Computed values

Task: estimate the r2SCAN+rVV10 result for a neutral Si atom on Sb's site in bare GaSb(110) surface (1.58 nm² cell).
Answer: Bader atomic charge of Si in layer 1 -0.22 e, second-layer Si Bader charge -0.17 e, net Bader charge on the Si atom in the third atomic layer -0.16 e, net Bader charge of the silicon atom in the fourth atomic layer -0.15 e and net Bader charge on the Si atom in the sixth atomic layer -0.15 e